First-principles data

With DFT (PBE), we obtain for GeNi3 (space group I4/mmm, tetragonal) a density of 9.01 g/cm^3, a formation energy ΔE_cp relative to the most competing phases of 47 meV/atom, an E_coh of 4.74 eV/atom and a density of states at the Fermi level of 0.60 per eV per atom.
Calculations on BeCCa (space group P4/nmm, tetragonal) with r2SCAN meta-GGA yield a density of 2.34 g/cm^3, an E_coh of 4.61 eV/atom and a density of states at the Fermi level of 0.26 per eV per atom.